Computed values

crystal & case & theory & result \\
\hline
gaseous IrF5 & name: iridium pentafluoride & ωB97X-D3(BJ) & distance from the Ir centre to the nearest ligand F atom 1.821 Å; longest Ir(center)–F(ligand) distance 1.880 Å; narrowest F–Ir–F angle 90 °; largest fluorine–iridium–fluorine bond angle 177 ° \\
gaseous IrF3(NH2) & name: amidotrifluoroiridium & ωB97X-D3(BJ) & distance from the Ir centre to the nearest ligand F atom 1.846 Å; longest Ir(center)–F(ligand) distance 1.879 Å; internuclear separation R(Ir–N) 1.903 Å; narrowest F–Ir–F angle 92 °; largest fluorine–iridium–fluorine bond angle 176 °; F-Ir-N bond angle (min.) 88 ° \\